DFT results

Within r²SCAN, SrMg3SnN4 (strontium magnesium tin nitride) in I4_1/a, No. 88 is found to have an average volume of strontium atoms by Bader partitioning of 17.4 Å³, an average volume of magnesium atoms by Bader partitioning of 5.3 Å³, an average volume of tin atoms by Bader partitioning of 14.7 Å³ and an average volume of nitrogen atoms by Bader partitioning of 19.6 Å³.
intermetallic MgZrAuIn in Pmmm, No. 47 was studied in r²SCAN, where its average volume of magnesium atoms by Bader partitioning equals 6.4 Å³, its average volume of zirconium atoms by Bader partitioning equals 16.7 Å³, its average volume of gold atoms by Bader partitioning equals 30.5 Å³ and its average volume of indium atoms by Bader partitioning equals 26.8 Å³.
NiAlTeO6 in P4_2nm, No. 102 was studied in r2SCAN+U, where its average volume of nickel atoms by Bader partitioning equals 7.4 Å³, its average volume of aluminum atoms by Bader partitioning equals 3.2 Å³, its average volume of tellurium atoms by Bader partitioning equals 8.4 Å³ and its average volume of oxygen atoms by Bader partitioning equals 11.7 Å³.
Within r2SCAN+rVV10, C7H2F5NO in P2_1/c, No. 14 is found to have an average volume of carbon atoms by Bader partitioning of 8.1 Å³, an average volume of hydrogen atoms by Bader partitioning of 2.5 Å³, an average volume of oxygen atoms by Bader partitioning of 16.5 Å³, an average volume of nitrogen atoms by Bader partitioning of 17.0 Å³ and an average volume of fluorine atoms by Bader partitioning of 14.9 Å³.
Within r²SCAN, Y6Rh2C (yttrium rhodium carbide) in P2_1/c, No. 14 is found to have an average volume of yttrium atoms by Bader partitioning of 20.1 Å³, an average volume of rhodium atoms by Bader partitioning of 39.4 Å³ and an average volume of carbon atoms by Bader partitioning of 19.3 Å³.
Within r²SCAN, SrLaSi3 (strontium lanthanum silicide) in Cmcm, No. 63 is found to have an average volume of strontium atoms by Bader partitioning of 20.8 Å³, an average volume of lanthanum atoms by Bader partitioning of 23.4 Å³ and an average volume of silicon atoms by Bader partitioning of 25.0 Å³.
Mg2Ru5SiB2 in P4/mbm was studied in r²SCAN, where its average volume of magnesium atoms by Bader partitioning equals 5.1 Å³, its average volume of ruthenium atoms by Bader partitioning equals 17.5 Å³, its average volume of silicon atoms by Bader partitioning equals 10.9 Å³ and its average volume of boron atoms by Bader partitioning equals 7.9 Å³.
Within r2SCAN+rVV10, C16H11NO2 in P-1 is found to have an average volume of carbon atoms by Bader partitioning of 10.3 Å³, an average volume of hydrogen atoms by Bader partitioning of 5.8 Å³, an average volume of oxygen atoms by Bader partitioning of 16.3 Å³ and an average volume of nitrogen atoms by Bader partitioning of 14.4 Å³.
Within r²SCAN, intermetallic CrMn2Zn in Fm-3m, No. 225 is found to have an average volume of chromium atoms by Bader partitioning of 14.2 Å³, an average volume of manganese atoms by Bader partitioning of 13.8 Å³ and an average volume of zinc atoms by Bader partitioning of 15.0 Å³.
Ca2Sb3 (calcium antimonide) in Pnna, No. 52 was studied in r2SCAN+rVV10, where its average volume of calcium atoms by Bader partitioning equals 15.1 Å³ and its average volume of antimony atoms by Bader partitioning equals 38.6 Å³.
Within r2SCAN+rVV10, intermetallic PdAuBi4 in P2_1/c, No. 14 is found to have an average volume of palladium atoms by Bader partitioning of 21.1 Å³, an average volume of gold atoms by Bader partitioning of 25.2 Å³ and an average volume of bismuth atoms by Bader partitioning of 28.3 Å³.
Within r²SCAN, Cu3TeS4 in Pmn2_1, No. 31 is found to have an average volume of copper atoms by Bader partitioning of 13.3 Å³, an average volume of tellurium atoms by Bader partitioning of 25.3 Å³ and an average volume of sulfur atoms by Bader partitioning of 23.2 Å³.
Within r²SCAN, strontium lanthanum gallate (SrLaGaO4) in Cmcm, No. 63 is found to have an average volume of strontium atoms by Bader partitioning of 15.7 Å³, an average volume of lanthanum atoms by Bader partitioning of 18.2 Å³, an average volume of gallium atoms by Bader partitioning of 6.7 Å³ and an average volume of oxygen atoms by Bader partitioning of 13.2 Å³.
Within r²SCAN, HfPd6Pt in P4/mmm is found to have an average volume of hafnium atoms by Bader partitioning of 12.2 Å³, an average volume of palladium atoms by Bader partitioning of 15.6 Å³ and an average volume of platinum atoms by Bader partitioning of 17.4 Å³.
Within r2SCAN+U, K3PuNb2O9 (potassium plutonium niobium oxide) in P-3m1, No. 164 is found to have an average volume of potassium atoms by Bader partitioning of 16.4 Å³, an average volume of plutonium atoms by Bader partitioning of 14.4 Å³, an average volume of niobium atoms by Bader partitioning of 9.0 Å³ and an average volume of oxygen atoms by Bader partitioning of 13.7 Å³.
Within r²SCAN, CaRu2Ga3 in Cmcm is found to have an average volume of calcium atoms by Bader partitioning of 14.8 Å³, an average volume of ruthenium atoms by Bader partitioning of 21.0 Å³ and an average volume of gallium atoms by Bader partitioning of 17.1 Å³.
Sr2MnPt3As4 (strontium manganese platinum arsenide) in P-4m2, No. 115 was studied in r²SCAN, where its average volume of strontium atoms by Bader partitioning equals 18.0 Å³, its average volume of manganese atoms by Bader partitioning equals 14.0 Å³, its average volume of platinum atoms by Bader partitioning equals 23.4 Å³ and its average volume of arsenic atoms by Bader partitioning equals 20.3 Å³.
Within r²SCAN, Sr2NiPt4Ge3 (strontium nickel platinum germanide) in P-4m2, No. 115 is found to have an average volume of strontium atoms by Bader partitioning of 17.3 Å³, an average volume of nickel atoms by Bader partitioning of 13.7 Å³, an average volume of platinum atoms by Bader partitioning of 23.8 Å³ and an average volume of germanium atoms by Bader partitioning of 16.1 Å³.
Within r²SCAN, Ba2Co2Ge2C in P-1, No. 2 is found to have an average volume of barium atoms by Bader partitioning of 27.5 Å³, an average volume of cobalt atoms by Bader partitioning of 15.6 Å³, an average volume of germanium atoms by Bader partitioning of 25.6 Å³ and an average volume of carbon atoms by Bader partitioning of 14.2 Å³.
Within r²SCAN, SrNiAs in P63/mmc is found to have an average volume of strontium atoms by Bader partitioning of 18.8 Å³, an average volume of nickel atoms by Bader partitioning of 18.4 Å³ and an average volume of arsenic atoms by Bader partitioning of 27.4 Å³.
Within r²SCAN, Ca2RuGaN (calcium ruthenium gallium nitride) in P4/mmm, No. 123 is found to have an average volume of calcium atoms by Bader partitioning of 13.1 Å³, an average volume of ruthenium atoms by Bader partitioning of 24.3 Å³, an average volume of gallium atoms by Bader partitioning of 30.1 Å³ and an average volume of nitrogen atoms by Bader partitioning of 12.4 Å³.
Within r²SCAN, wolframite-type scandium orthotantalate is found to have an average volume of scandium atoms by Bader partitioning of 8.4 Å³, an average volume of tantalum atoms by Bader partitioning of 9.1 Å³ and an average volume of oxygen atoms by Bader partitioning of 13.1 Å³.
Rb3NaSi4 (rubidium sodium silicide) in P2_1/c, No. 14 was studied in r²SCAN, where its average volume of rubidium atoms by Bader partitioning equals 31.5 Å³, its average volume of sodium atoms by Bader partitioning equals 12.0 Å³ and its average volume of silicon atoms by Bader partitioning equals 38.5 Å³.
intermetallic TaNiRhCu in I-4m2, No. 119 was studied in r²SCAN, where its average volume of tantalum atoms by Bader partitioning equals 12.8 Å³, its average volume of nickel atoms by Bader partitioning equals 12.2 Å³, its average volume of rhodium atoms by Bader partitioning equals 16.4 Å³ and its average volume of copper atoms by Bader partitioning equals 11.6 Å³.
Within r²SCAN, Sc5Al2Sb in I4/mcm is found to have an average volume of scandium atoms by Bader partitioning of 14.5 Å³, an average volume of aluminum atoms by Bader partitioning of 31.5 Å³ and an average volume of antimony atoms by Bader partitioning of 39.0 Å³.
intermetallic Ca2Rh3Cu in R-3m, No. 166 was studied in r²SCAN, where its average volume of calcium atoms by Bader partitioning equals 12.8 Å³, its average volume of rhodium atoms by Bader partitioning equals 21.0 Å³ and its average volume of copper atoms by Bader partitioning equals 15.3 Å³.
K2ScPaTe4 in P2/m was studied in r2SCAN+rVV10, where its average volume of potassium atoms by Bader partitioning equals 22.1 Å³, its average volume of scandium atoms by Bader partitioning equals 12.6 Å³, its average volume of protactinium atoms by Bader partitioning equals 24.2 Å³ and its average volume of tellurium atoms by Bader partitioning equals 47.3 Å³.
Within r²SCAN, Ag6Zn6Bi in Immm is found to have an average volume of silver atoms by Bader partitioning of 18.3 Å³, an average volume of zinc atoms by Bader partitioning of 13.8 Å³ and an average volume of bismuth atoms by Bader partitioning of 25.8 Å³.
Within r²SCAN, intermetallic NbAu8Al2 in C2/m, No. 12 is found to have an average volume of niobium atoms by Bader partitioning of 14.6 Å³, an average volume of gold atoms by Bader partitioning of 19.9 Å³ and an average volume of aluminum atoms by Bader partitioning of 7.3 Å³.
intermetallic BaMg2Tl2 in I4/mmm, No. 139 was studied in r²SCAN, where its average volume of barium atoms by Bader partitioning equals 30.9 Å³, its average volume of magnesium atoms by Bader partitioning equals 10.6 Å³ and its average volume of thallium atoms by Bader partitioning equals 49.4 Å³.
Within r2SCAN+U+rVV10, MgMn5FeO12 (magnesium manganese iron oxide) in P1, No. 1 is found to have an average volume of magnesium atoms by Bader partitioning of 4.9 Å³, an average volume of manganese atoms by Bader partitioning of 7.0 Å³, an average volume of iron atoms by Bader partitioning of 7.7 Å³ and an average volume of oxygen atoms by Bader partitioning of 13.0 Å³.
Within r²SCAN, Li3Sr2TaN4 in Pnnm is found to have an average volume of lithium atoms by Bader partitioning of 3.2 Å³, an average volume of strontium atoms by Bader partitioning of 17.6 Å³, an average volume of tantalum atoms by Bader partitioning of 12.5 Å³ and an average volume of nitrogen atoms by Bader partitioning of 19.7 Å³.